Q: What does PBEsol give for interstitial Co in diamond cubic Si (Fd-3m) (in the lowest form on its migration path) (remark: a rival form or path lies close; the same calculation in r2SCAN missed its lab check)?
A: The relaxation volume (charge 0) is -2.2 Å³.

Q: What does DD-r2SCAN give for a vacancy of C next to interstitial H in C (Fd-3m) (in its lowest form at each charge)?
A: The relaxation volume (charge 0) is 2.5 Å³, the slope of the formation energy with tensile biaxial strain in the (001) plane (charge 0, minimum over orientations) is -171 meV/%, the slope of the formation energy with tensile biaxial strain in the (001) plane (charge 0, maximum over orientations) is -114 meV/%, the slope of the formation energy with tensile strain under uniaxial stress along [110] (charge 0, minimum over orientations) is -94 meV/% and the slope of the formation energy with tensile strain under uniaxial stress along [110] (charge 0, maximum over orientations) is -32 meV/%.

Task: estimate the r2SCAN result for interstitial S in NiSi (Pnma) (most stable site, S takes a site of Ni and pushes that atom out, S next to 2 Ni and 4 Si, host Ni displaced off the lattice sites) (remark: rough, from a coarse k-mesh).
Answer: relaxation volume 19.2 Å³

Task: estimate the r2SCAN result for the F–F complex (F(i)–F(C)) in 4H-SiC (#186) (lowest-energy structure taken separately for each charge) (remark: not checked against measurements).
Answer: relaxation volume (charge +1, Fermi level at the valence band top) 11.2 Å³, relaxation volume (charge +1, Fermi level at the conduction band bottom) 11.6 Å³, slope of the formation energy with tensile biaxial strain in the (001) plane (charge +1, Fermi level at the valence band top) -327 meV/%, slope of the formation energy with tensile strain under uniaxial stress along [100] (charge +1, Fermi level at the valence band top, minimum over orientations) -154 meV/% and slope of the formation energy with tensile strain under uniaxial stress along [100] (charge +1, Fermi level at the valence band top, maximum over orientations) -84 meV/%

Task: estimate the r2SCAN result for P at an interstitial site (P(i)) in periclase (MgO) (minimum-energy geometry along the jump path) (remark: a rival form or path lies close; not checked against measurements).
Answer: relaxation volume (charge +3, Fermi level at the valence band top) 31.3 Å³ and relaxation volume (charge +3, Fermi level at the conduction band bottom) 60.8 Å³

Task: estimate the r2SCAN result for Pd on Rh's site in Rh (Fm-3m).
Answer: relaxation volume (216-site supercell) 1.2 Å³, distance from the defect atom to the nearest Rh atom 2.71 Å and Bader charge of the Pd defect atom -0.09 e

Q: What does HSE06 give for the vacancy–C complex (Vac(As)–C(As)) in zinc-blende GaAs (#216) (lowest-energy structure taken separately for each charge) (remark: the pair may not be bound)?
A: The relaxation volume (charge -2, Fermi level at the valence band top) is -49.4 Å³, the relaxation volume (charge -2, Fermi level at the conduction band bottom) is -86.9 Å³, the slope of the formation energy with tensile biaxial strain in the (001) plane (charge -2, Fermi level at the valence band top, minimum over orientations) is 158 meV/%, the slope of the formation energy with tensile biaxial strain in the (001) plane (charge -2, Fermi level at the valence band top, maximum over orientations) is 434 meV/%, the slope of the formation energy with tensile strain under uniaxial stress along [110] (charge -2, Fermi level at the valence band top, minimum over orientations) is 71 meV/% and the slope of the formation energy with tensile strain under uniaxial stress along [110] (charge -2, Fermi level at the valence band top, maximum over orientations) is 221 meV/%.

Q: What does PBEsol give for a P-on-Ta substitution (P(Ta)) in θ-TaN (#187) (remark: not checked against measurements)?
A: The relaxation volume is -0.4 Å³, the local moment on the solute is 0.0 μB, the change in the total moment from the defect is 0.0 μB, the slope of the formation energy with tensile biaxial strain in the (001) plane is 38 meV/%, the slope of the formation energy with tensile strain under uniaxial stress along [100] (minimum over orientations) is -1 meV/% and the slope of the formation energy with tensile strain under uniaxial stress along [100] (maximum over orientations) is 20 meV/%.

Task: estimate the DD-r2SCAN result for a vacancy of In in zinc-blende InP (F-43m) (in its lowest form at each charge).
Answer: relaxation volume (charge -3, Fermi level at the valence band top) -19.1 Å³, relaxation volume (charge -3, Fermi level at the conduction band bottom) -61.3 Å³, slope of the formation energy with tensile biaxial strain in the (001) plane (charge -3, Fermi level at the valence band top) 77 meV/% and slope of the formation energy with tensile strain under uniaxial stress along [110] (charge -3, Fermi level at the valence band top) 38 meV/%

Q: What does DD-r2SCAN give for a B-on-Al substitution (B(Al)) in w-AlN (lowest-energy structure taken separately for each charge) (remark: not checked against measurements)?
A: The relaxation volume (charge +1, Fermi level at the valence band top) is -4.6 Å³, the relaxation volume (charge +1, Fermi level at the conduction band bottom) is 2.4 Å³, the slope of the formation energy with tensile biaxial strain in the (001) plane (charge +1, Fermi level at the valence band top) is 172 meV/%, the slope of the formation energy with tensile strain under uniaxial stress along [100] (charge +1, Fermi level at the valence band top, minimum over orientations) is 35 meV/% and the slope of the formation energy with tensile strain under uniaxial stress along [100] (charge +1, Fermi level at the valence band top, maximum over orientations) is 113 meV/%.

Task: estimate the r2SCAN result for the H–vacancy complex (H(i)–Vac(Al)) in alpha-Al2O3 (lowest-energy structure taken separately for each charge) (remark: not checked against measurements).
Answer: relaxation volume (charge -2, Fermi level at the valence band top) 4.1 Å³, relaxation volume (charge -2, Fermi level at the conduction band bottom) -11.8 Å³, slope of the formation energy with tensile biaxial strain in the (001) plane (charge -2, Fermi level at the valence band top) -229 meV/%, slope of the formation energy with tensile strain under uniaxial stress along [100] (charge -2, Fermi level at the valence band top, minimum over orientations) -99 meV/% and slope of the formation energy with tensile strain under uniaxial stress along [100] (charge -2, Fermi level at the valence band top, maximum over orientations) -52 meV/%

Task: estimate the r2SCAN result for a Sn-on-In substitution (Sn(In)) in cubic In2O3 (lowest-energy structure taken separately for each charge) (remark: not checked against measurements).
Answer: relaxation volume (charge +1, Fermi level at the valence band top) -1.7 Å³, relaxation volume (charge +1, Fermi level at the conduction band bottom) 3.7 Å³, slope of the formation energy with tensile biaxial strain in the (001) plane (charge +1, Fermi level at the valence band top) 18 meV/%, slope of the formation energy with tensile strain under uniaxial stress along [110] (charge +1, Fermi level at the valence band top, minimum over orientations) -2 meV/% and slope of the formation energy with tensile strain under uniaxial stress along [110] (charge +1, Fermi level at the valence band top, maximum over orientations) 14 meV/%

Q: What does DD-r2SCAN give for Re on Hf's site in monoclinic HfO2 (P21/c) (in its lowest form at each charge) (remark: not checked against measurements)?
A: The relaxation volume (charge +1, Fermi level at the valence band top) is -6.0 Å³ and the relaxation volume (charge +1, Fermi level at the conduction band bottom) is -4.7 Å³.

Task: estimate the HSE06 result for H at an interstitial site (H(i)) in wurtzite GaN (#186) (minimum-energy geometry along the jump path) (remark: a rival form or path lies close; not checked against measurements).
Answer: relaxation volume (charge +1, Fermi level at the valence band top) 7.0 Å³ and relaxation volume (charge +1, Fermi level at the conduction band bottom) 13.1 Å³

Task: estimate the r2SCAN result for the H–Ge complex (H(i)–Ge(Ga)) in β-Ga2O3 (#12) (lowest-energy structure taken separately for each charge) (remark: the pair may not be bound; not checked against measurements).
Answer: relaxation volume (charge +2, Fermi level at the valence band top) 1.8 Å³, relaxation volume (charge +2, Fermi level at the conduction band bottom) 16.3 Å³, slope of the formation energy with tensile biaxial strain in the (001) plane (charge +2, Fermi level at the valence band top) -41 meV/% and slope of the formation energy with tensile strain under uniaxial stress along [100] (charge +2, Fermi level at the valence band top) -16 meV/%

Task: estimate the r2SCAN result for a substitutional Ta dopant (Ta(Ti)) in α-Ti (remark: the same calculation in PBEsol missed its lab check).
Answer: relaxation volume 1.1 Å³, slope of the formation energy with tensile biaxial strain in the (001) plane 5 meV/% and slope of the formation energy with tensile strain under uniaxial stress along [100] 2 meV/%